First-principles data

1. wurtzite GaN (P63mc), In on Ga's site next to a vacancy of N, charge +2, spin 1/2, about Cs symmetry, nucleus: Ga with 4 N at 1.92 to 2.01 Å, 5.19 Å from the atom with the most spin: HSE06 ⁶⁹Ga nuclear quadrupole coupling eQV_zz/h 19.8 MHz, EFG asymmetry parameter η 0.47, net spin within the atom's Voronoi cell 0.003 electrons, s-orbital spin population in the atom's PAW sphere 0.001 electrons, l = 1 component of the spin population in the atom's PAW sphere 0.002 electrons, d-projected spin magnetization within the atom's PAW sphere 0.001 electrons
2. beta-Ga2O3 (C2/m), Au on Ga's site, charge -1, spin 1/2, on the Ga site with 6 O at a mean 2.00 Å, about C1 symmetry, nucleus: Ga with 4 O at 1.80 to 1.86 Å, 3.37 Å from the atom with the most spin: HSE06 ⁶⁹Ga nuclear quadrupole coupling eQV_zz/h 20.5 MHz, EFG asymmetry parameter η 0.25, net spin within the atom's Voronoi cell 0.004 electrons, s-orbital spin population in the atom's PAW sphere 0.001 electrons, l = 1 component of the spin population in the atom's PAW sphere 0.002 electrons, d-projected spin magnetization within the atom's PAW sphere 0.002 electrons
3. 4H-SiC (P63mc), Ga on Si's site next to Ti on Si's site, 4H polytype, charge 0, spin 1/2, on the hexagonal site of Si and the quasi-cubic site of Si, about Cs symmetry, nucleus: Ga with 4 C at 1.98 to 2.05 Å, part of the defect, 2.02 Å from the atom with the most spin: r2SCAN on HSE06 geometries (remark: probably depends on the cell's size) ⁶⁹Ga nuclear quadrupole coupling eQV_zz/h 18.4 MHz, net spin within the atom's Voronoi cell 0.022 electrons